Pb substituting for Al (PbAl) in Al3CuZr3Si2 (space group #157) (1 out of 9) was studied in DFT (r2SCAN), where its substitution energy equals 2.36 eV.
A sheet of HMnCl3 (space group #2) (1 layer thick) was studied in r2SCAN+rVV10 (remark: not the ground state), where its formation energy equals -1.21 eV per atom.
Neutral Al on the Ti site (AlTi) in Al2Ru3Ti (space group #123) (relative to the pure elements, supercell of 24 atoms) was studied in DFT (PBEsol), where its formation energy equals 0.22 eV.
B20 AlPd was studied in r2SCAN-L, where its density of states within about 0.4 eV of the Fermi level equals 0.277 states/eV per atom.
A (100)-oriented surface of MnMgRbCl6 (space group #5) (thickness t = 9.8 Å) was studied in HSEsol, where its ionization energy equals 7.94 eV.
Within DFT (r2SCAN), the (100) surface of BaMnIrAs2 (space group I-4m2) (5.9 Å film) (remark: not the ground state) is found to have a surface energy of 0.90 J/m².
Within hybrid DFT (HSE06), a (11-20)-oriented surface of Al3NiCo2 (space group #156) (thickness t = 8.1 Å) is found to have a theoretical band gap of 0.00 eV.
Within DFT (r2SCAN), a neutral vacancy on the Co sublattice (VCo) in Zn3CoMg2 (space group #166) (simulation box of 24 atoms) is found to have a mean outward shift of the defect site's first shell of neighbours of -0.008 Å and a largest shift of a host atom of 0.083 Å.
A sheet of Hf3PtS8 was studied in HISS, where its theoretical widest gap near the Fermi level equals 2.344 eV and its theoretical gap between filled and empty levels equals 2.344 eV.
A neutral vacancy on the Zr sublattice (VZr) (14-fold site) in GaZr3O (space group #63) (relative to the pure elements, supercell of 30 atoms) was studied in DFT-LDA (remark: doubtful: it includes the strain energy of another functional's geometry), where its formation energy equals 2.85 eV.
Within DFT (r2SCAN), a neutral Zr-on-Zn antisite in ZrCo2Zn (space group P4/mmm) (32-atom cell, from the pure elements) is found to have a formation energy of 0.31 eV.
Within hybrid DFT (HSE06), neutral I on the Br site (IBr) in PdRb2I2Br4 (space group #139) (simulation box of 36 atoms) is found to have a theoretical widest gap near the Fermi level of 1.198 eV and a theoretical gap between filled and empty levels of 1.198 eV.
Within hybrid DFT (HSE06), a (10-11)-oriented surface of In7Mg2 (space group #162) (thickness t = 8.4 Å) (remark: doubtful: it includes the strain energy of another functional's geometry) is found to have a surface energy of 0.38 J/m².
Within hybrid DFT (HSE06), a (111)-oriented surface of Ir3U (space group #221) (thickness t = 6.9 Å) is found to have a work function of 4.29 eV.
A (100)-oriented surface of AgHoTe2 (space group #113) (thickness t = 3.5 Å) was studied in MACE-MPA-0 (machine-learned potential), where its surface energy equals 0.50 J/m².
Within PBEsol+D3, Br substituting for I (BrI) in AlICl6 (space group #4) (1 out of 6) (remark: doubtful: it includes the strain energy of another functional's geometry) is found to have a substitution energy of 0.91 eV.